Within r²SCAN+rVV10, a Sn5S6(010) slab (C2/m) (16.9 Å thick) is found to have an IP of 5.01 eV.
Within DFT (LDA), the (110) surface of PbSn2SSe2 (I4/mmm) (8.9 Å film) is found to have an IP of 4.33 eV.
Within optPBE-vdW, a Mg2Nb2O7(010) slab (C2/m) (13.1 Å thick) is found to have an IP of 7.25 eV.
a BiTeS(001) slab (C2/m) (16.9 Å thick) was studied in DFT-r2SCAN, where its IP equals 4.54 eV.